DFT results

interstitial O near the interface of SiO₂ on the polar faces of 4H-SiC, 2.2 Å into the 4H-SiC from interface 2, the C face, (000-1), of 4H-SiC against SiO2, bonded to 3 Si at charge +2, bonded to 1 C + 2 Si at charge -2 by DFT-HSE06 (remark: one site in one model; includes a wider rearrangement of the stack; involves a charge that breaks a bond of the interface's own; the defect moves or rebonds away from this site; its depth differs with its charge; this method missed its lab check) -> effective correlation energy U (charge +1) 0.76 eV, effective correlation energy U (charge 0) 1.31 eV
PtF₆* + Si(CH₃)₃* → PtF₅* + SiF(CH₃)₃* on Pt(111) by RPBE//rev-vdW-DF2 (remark: this method puts whole depositions too far uphill) -> reaction energy (each species adsorbed separately) -1.38 eV
iridium (Fm-3m, cubic), atomic chlorine adsorbed on the (111) surface, unreconstructed vicinal (332), close-packed B-type steps (triangular microfacet), terrace width 12.5 Å, one Cl per 8.1 Å of step length, Cl at a step site bound to 2 step-edge Ir by DFT-PBEsol (remark: converged only to about 0.04 eV) -> change in the work function from the clean surface's 0.02 eV
cubic ZnS (F-43m) with Cl on 6.25% of the S sites (1.6×10²¹ cm⁻³), periodic array of neutral dopants, at the undoped r2SCAN lattice, no spin-orbit coupling by TASK on r²SCAN geometries (remark: the same calculation in HSE06 missed its lab check) -> rise of the absorption edge (undoped host with as many electrons in rigid bands) 1.102 eV, optical effective mass (undoped host with as many electrons in rigid bands) 0.498 m_e, unscreened plasma energy (undoped host with as many electrons in rigid bands) 2.10 eV
Si4O5N2 on Si(001), Si dangling bond (backed by three Si, a model of the Pb1 centre) with added S near the interface, 1.1 Å into the Si from interface 2 by DFT-r2SCAN (remark: one site in one model; a lower structure may be missing; the passivant also bonds to other atoms; the same calculation in HSE06 missed its lab check) -> transition level above valence band of Si (+1/0) 0.32 eV, transition level above valence band of Si (0/-1) 0.60 eV
amorphous indium gallium oxide with an atomic In:Ga ratio of 3:1, In atom (bonded to 5 O at 2.06 to 2.27 Å), non-defective cell, melt-quench realization 8 by r²SCAN with semicore states (remark: such values missed their lab check, which had only other elements; a learned potential made the glass) -> quadrupole coupling C_Q of ¹¹⁵In 426 MHz
trinickel silicide (Pm-3m, cubic), Zn_Ni, rich limits from the elemental reference phases or the onset of spontaneous vacancy formation, neglecting secondary compound phases by PBEsol on r²SCAN geometries (remark: not checked against measurements) -> solution energy (Ni-rich, Zn from bulk Zn) 0.38 eV, solution energy (Si-rich, Zn from bulk Zn) -0.33 eV
the aqueous cleavage of the Si-N bond of Si(NHSiH3)3-NH2 (a cluster model of silicon nitride) by water (helped by HF), 3 further explicit waters, etchant at 1 mol/L, associative path by LC-ωPBE-D3(BJ)/SMD//B3LYP-D4 (remark: this method missed its lab check; the change with temperature is unreliable; another of the molecules may react from a side branch more easily; ωB97M-V's Si-N barriers are far below those from measured etch rates) -> log10 of the Eyring rate per bond in s⁻¹ (80 °C, 1 mol/L of etchant) 5.3
tungsten monocarbide (P-6m2, hexagonal), free-standing (0001) slab, 0.71 nm thick,, ordered array of 6.8 oxygen adatoms per nm² on the upper face of 5 atomic layers ending in tungsten on both sides by DFT-r2SCAN (remark: this method missed its lab check on elements' work functions) -> work function (mean of the top and bottom faces) 5.24 eV
oxygen vacancy in amorphous indium–silicon oxide (In:Si atomic ratio 5:1), average over sites by DD-PBE0 (remark: a learned potential made the glass; not checked against measurements; in r2SCAN it would probably ionise first at most sites; a larger cell would probably lower r2SCAN's barrier at most sites) -> lowest single-hop barrier (charge 0, the vacancy moves) 1.44 eV
W substituting for Ru at the Σ9 (221)[1-10] symmetric tilt grain boundary in CsCl-type RuAl, lowest-energy site, one solute atom per 0.80 nm² by DFT-r2SCAN -> shortest W-Ru distance from the solute 2.49 Å, shortest W-Al distance from the solute 2.64 Å, Bader charge of the W solute 0.00 e, Voronoi volume of the W solute 14.8 Å³
H₂O* → OH* + H* on Mo(110) already carrying 1.7 × 10¹⁴ C₆H₆/cm², surface cell area 1.75 nm² by harmonic transition-state theory on RPBE//rev-vdW-DF2 (remark: any barrier to entering the layer is left out) -> log10 of the reaction probability per collision from the gas (300 °C, if the layer doesn't block it) -5.8
bare (110) facet of GaP, etch step (*Br)2(*PH)GaBr → the surface without it + GaBr3(g) (GaBr3 leaving; once the site has reacted with 3 HBr), 1.25 nm² surface cell by rev-vdW-DF2//r²SCAN+rVV10 (remark: not checked against measurements; no saddle was found) -> activation barrier 1.37 eV
iridium monosilicide (Pnma, orthorhombic), Ge_Ir by DFT-r2SCAN -> Bader charge of Ge 0.32 e, magnetic moment of Ge 0 μB, relaxation volume 5.8 Å³, shortest Ge-Si distance 2.51 Å, shortest Ge-Ir distance 2.60 Å
clean GaAs(110) slab, N atom (bonded to 2 C and Si; one of 2 alike) of intact adsorbed SiH(NMe2)3, at a coverage of 0.74/nm² by r²SCAN on r²SCAN+rVV10 geometries -> Bader charge of N (ground state) -1.59 e, Bader charge of N (with the core hole, counting its charge) -1.34 e, adsorbate's gain of Bader electrons with the core hole (which overstates the charge transfer) 0.13
Ru(0001), with a full layer of H in fcc hollows, C atom (in C8H22N2Si; bonded to 3 C and N; C-C 1.52 to 1.53 Å, C-N 1.54 Å) of reacted SiH2(NHtBu)2 (turned into C8H23N2Si (with H from the slab, on Ru)), coverage 0.63 per nm² by PBEsol ΔSCF on r²SCAN+rVV10 geometries (remark: its lab check passed, but had no case like this; other products may be lower; the hole is probably overscreened in this small cell; a charge-transfer final state, so the main line may lie higher) -> core-level C 1s binding energy (from the Fermi level, calibrated to one measured line) 287.26 eV